First-principles data

RuO<sub>2</sub> (110) [P4<sub>2</sub>/mnm]/CuI (110) [F-43m] junction
functional: r2SCAN+rVV10
minimum distance across the interface d<sub>min</sub>: 1.90 Å
dipole potential step across the interface: 0.830 eV

LuRh<sub>2</sub> (100) [Fd-3m]/AlN (11-20) [P6<sub>3</sub>mc] junction
functional: r2SCAN+rVV10
minimum distance across the interface d<sub>min</sub>: 2.04 Å
dipole potential step across the interface: -0.353 eV

C2/c Pd5B2(100) on P63mc GaN(11-20)
functional: r2SCAN+rVV10
minimum distance across the interface d<sub>min</sub>: 1.45 Å
dipole potential step across the interface: 0.351 eV

Pm-3m HoRh(110) on Fm-3m CaS(100)
functional: r2SCAN+rVV10
minimum distance across the interface d<sub>min</sub>: 2.70 Å
dipole potential step across the interface: 1.62 eV